RPBE ΔSCF on r²SCAN+rVV10 geometries run on bare Co(0001), surface Co atom (bonded to H and 9 Co, and to C of the adsorbate; level with the adsorbate-free surface's top heavy atom; one of 2 alike) beside intact adsorbed (benzene)(1,3-cyclohexadiene)ruthenium, coverage 1.19 per nm² (remark: its lab check passed, but had no case like this; partly dissociated, with a bond stretched by over 18%; about the mean of a spin-split line) finished: Co 2p3/2 chemical shift referenced to the substrate's own Co 2p3/2 line = -0.10 eV
PBEsol ΔSCF on r²SCAN+rVV10 geometries run on pristine GaAs(110), Co atom (bonded to 7 C, and to Ga of the surface) of intact adsorbed CoCp(CO)2, coverage 0.74 per nm² (remark: not checked against measurements; less sure, as electrons probably drifted into a level that the hole pulls down; less sure for a transition metal in a compound) finished: Co 2p3/2 XPS binding-energy shift relative to the Co with 7 C neighbours in gas-phase CoCp(CO)2 = -0.60 eV
RPBE ΔSCF on r²SCAN+rVV10 geometries run on bare CoSi2(111), ending in a Si-Co-Si trilayer, surface Co atom (bonded to 7 Si, and to Cl of the adsorbate; 0.4 Å below the adsorbate-free surface's top heavy atom) beside intact adsorbed MoOCl4, coverage 0.91 per nm² (remark: its lab check passed, but had no case like this; partly dissociated, with a bond stretched by over 18%; at best metastable, as a reacted form is lower) finished: Co 2p3/2 chemical shift referenced to the substrate's own Co 2p3/2 line = -0.28 eV
r²SCAN ΔSCF on r²SCAN+rVV10 geometries run on (111) surface of iridium with 25% of its fcc hollows occupied by oxygen in a 2×2 superstructure, Co atom (bonded to 5 C and Co) of intact adsorbed dicobalt hexacarbonyl tert-butylacetylene, coverage 0.98 per nm² (remark: not checked against measurements; at best metastable, as a reacted form is lower; less sure for a transition metal in a compound) finished: core-level Co 2p3/2 binding-energy shift (relative to Co bonded to 5 C and Co in gaseous CCTBA, after adding the adsorbate-free surface's work function) = -1.68 eV, initial-state part of the Co 2p3/2 shift (relative to Co bonded to 5 C and Co in gaseous CCTBA, after adding the adsorbate-free surface's work function) = 0.52 eV